Simulation summary

Compound	Space group	Case	Theory	net spin moment [μB/atom]	lab value
CoCu	P-6m2	-	LAK	0.90	-
TiVO4	No. 26	+2% biaxial strain in the (001) plane	PBE	0.17	-
FePt3	No. 123	-	LAK	0.00	FePt3 (disordered fcc, Fm-3m): saturation moment per atom 1 μB (disordered by cold working, low temperature)
CdMn2ZnTe4	Cm	-	PBEsol	1.25	-